DFT results

Within harmonic transition-state theory on r2SCAN+rVV10//rev-vdW-DF2, loss of one I atom from adsorbed SiH₂I to the surface, forming SiH₂* and I*, on Si-terminated NiSi₂(111) (remark: the same calculation in rev-vdW-DF2 missed its lab check on barriers; no saddle, as the path falls straight to the products) is found to have a log10 k_fwd (s⁻¹) at 200 °C of 6.8, a log10 k_fwd (s⁻¹) at 300 °C of 7.7, a log10 k_fwd (s⁻¹) at 400 °C of 8.4 and a log10 of the backward rate constant in site⁻¹ s⁻¹ at 300 °C and unit coverages of 6.1.
Within rev-vdW-DF2, an ordered monolayer of the carboxylic acid C7H6O2 (R-COOH → RCOO* + ½ H2, R = phenyl) on clean molybdenum (110) surface (3.58 × 10¹⁴ molecules/cm², 1 per cell) (remark: not checked against measurements; a carboxylate has bent over, and binds through its carbon too) is found to have an energy of reaction per attached molecule starting from the unfunctionalised substrate and the gas (negative if downhill) of -2.63 eV and a grafting energy per unit area from the vapour onto the ungrafted surface (negative = favourable) of -9.4 eV/nm².
The etch step *Sr + *OH + HF(g) → *Sr-F + H2O(g) (HF turning OH into H2O, with its F going to Sr; once the site has reacted with 1 HF) on bare tetragonal SrTiO3(001), SrO-ended (1.21 nm² cell) was studied in ωB97M-V//r2SCAN+rVV10 (remark: not checked against measurements; a higher saddle may lie on the way; a lower path may exist; the saddle covers only a later part of the step), where its energy barrier from the start of the reaction path equals 0.20 eV, its transition state energy with respect to the separated reactants equals -1.04 eV and its overall energy barrier, desorption included (largest energy rise from any state to any later state) equals 1.01 eV.
Within harmonic transition-state theory on RPBE//rev-vdW-DF2, the reaction CNH* → NH* + C* on Al/Ni-terminated NiAl(110) is found to have a log10 k_fwd (s⁻¹) at 200 °C of 1.9, a log10 k_fwd (s⁻¹) at 300 °C of 3.9, a log10 k_fwd (s⁻¹) at 400 °C of 5.2 and a log10 of the backward rate constant in site⁻¹ s⁻¹ at 300 °C and unit coverages of 1.2.
An O vacancy (charge +1; the missing O was bonded to 4 Ga; nearest metals Ga at 1.7 Å, Ga at 2.1 Å, Ga at 2.2 Å, Ga at 2.3 Å and Ga at 3.3 Å) in amorphous Ga2O3 was studied in HSE06 on r2SCAN geometries (remark: not checked against measurements; a learned potential made the glass; this form is never the stable one in HSE06), where its second-moment width √M2 of the full In, Ga and H ESR hyperfine envelope equals 110.9 mT, its root-mean-square width of the entire electron spin resonance spectrum arising from indium, gallium and hydrogen hyperfine interactions (neglecting the nucleus that broadens it most) equals 7.8 mT and its effective fraction of the ~180-atom cell over which the spin is delocalised (participation ratio) equals 0.027.
Y_W–V_S complex in free-standing monolayer 2H-WS₂ was studied in dielectric-dependent range-separated hybrid r2SCAN (remark: a further charge may be stable), where its equilibrium charge state at midgap equals -1 e, its largest stable q (signed) equals 1 e and its lower end of the range of stable charges equals -2 e.
migration of the N atom deeper into RuAl at its Al-terminated (100) surface (9.8 N/nm² (7/cell), weakest-bound adatom, surface → subsurface (≤ 2.15 Å deep), most stable site of each, rest on the surface) was studied in rev-vdW-DF2 (remark: not checked against measurements), where its effective barrier for the overall process, ZPE not included equals 3.11 eV, its ZPE correction to the activation energy equals -0.03 eV and its prefactor of the rate constant at 300 °C equals 8.5e+12 s⁻¹.
Within PBE0-D3(BJ)/SMD//B3LYP-D4, the aqueous cleavage of the Si-O bond of Si(CH3)(OH)2-OSiH3 (a cluster model of a low-k organosilicate) by HF2⁻ (3 further explicit waters, etchant at 1 mol/L, associative path) (remark: this method missed its lab check; the change with temperature is unreliable) is found to have a common logarithm of the transition-state theory (TST) rate per bond per second in 1 molar etchant at 80 °C of 2.1.
The Fe(Hf) defect in HfZrO₄ (space group Cmmm, no. 65) was studied in DD-RSH-CAM (remark: this method missed its lab check), where its upper limit of the stable charge-state range equals 2 e and its lowest stable net charge equals -2 e.
Within r2SCAN+rVV10 on rev-vdW-DF2 geometries, an ordered monolayer of the thiol C6HF5S (R-SH → RS* + ½ H2, R = pentafluorophenyl) on clean gold (111) surface (remark: not checked against measurements; without the metal adatoms that real thiolates bind; without the herringbone reconstruction; a small difference, which magnifies errors) is found to have an energy change per molecule added on taking the packing density from 2.75 to 3.43 per nm² (negative if energy is released) of -1.2 eV and an energy change per molecule added on taking the packing density from 3.43 to 3.92 per nm² (negative if energy is released) of 0.1 eV.
The Hᵢ defect in cubic Y₂O₃ (charge 0, spin 1/2, about C3 symmetry, nucleus: Y with 6 O at 2.25 to 2.33 Å, 4.43 Å from the atom with the most spin, mean of 3 alike) was studied in DD-PBE0 on HSE06 geometries (remark: this charge is never the stable one), where its spin-up minus spin-down electron count in the atom's Voronoi cell equals 0.001 electrons.
A C atom (in C16H41HfN4; bonded to 3 H and C; C-C 1.53 Å; one of 7 alike) of reacted Hf(NEt2)4 (turned into C16H41HfN4 (with H from the slab, on O)) on amorphous SiO₂ with 4.1 OH groups/nm² (0.34 nm⁻² coverage) was studied in HSE06 ΔSCF on r2SCAN+rVV10 geometries (remark: not checked against measurements; one small patch, and a learned potential made the glass; the surface is metastable, as it has a lower form; other products may be lower), where its core-level C 1s binding-energy shift (relative to C bonded to 3 H and C in gaseous Hf(NEt2)4) equals 0.26 eV.